DFT results

With DFT (PBEsol), we obtain for Hf6CoGa2 (P-62m) (at 8 GPa) a mean density of states in a window of roughly ±0.2 eV centred on E_F of 1.038 states/eV per atom.
Calculations on Mo2Al3Nb4 (P-3m1, no. 164) with DFT (r2SCAN) yield a mean density of states in a window of roughly ±0.2 eV centred on E_F of 0.752 states/eV per atom.
With WC, we obtain for In3NiAg4 (P2/m, no. 10) (+1% biaxial strain in the (100) plane) a mean density of states in a window of roughly ±0.2 eV centred on E_F of 0.348 states/eV per atom.
With DFT (PBEsol), we obtain for Mo2La2C3 (C2/m, no. 12) (on the lattice of Y2Mo2C3) a mean density of states in a window of roughly ±0.2 eV centred on E_F of 0.462 states/eV per atom.